{"formula": "amorphous InGaZnO4", "case": "O vacancy with one H 2.5 Å away (charge 0; as H on metal; the missing O was bonded to 2 In and 2 Zn; the metals nearest to the vacant site are In at 2.3 Å, Zn at 2.4 Å, Zn at 2.4 Å, In at 2.8 Å and Zn at 2.9 Å)", "xc": "hybrid DFT (HSE06)", "remark": "not checked against measurements; a learned potential made the glass; it may ionize in a larger cell", "ΔE vs. the mean of the q+1 and q−1 charge states (state q never stable if ΔE > 0) [eV]": 0.87}
{"formula": "Ga-Zn-O in the amorphous phase (Ga:Zn at. ratio 1:5)", "case": "interstitial H (charge 0; as H on metal; nearest metals Zn at 1.8 Å, Zn at 1.8 Å, Zn at 2.7 Å, Zn at 2.9 Å and Zn at 2.9 Å)", "xc": "hybrid DFT (HSE06)", "remark": "not checked against measurements; a learned potential made the glass", "energy above the mean of the adjacent charge states, positive if this form is never stable, only the hydride counted at -1 [eV]": 1.94}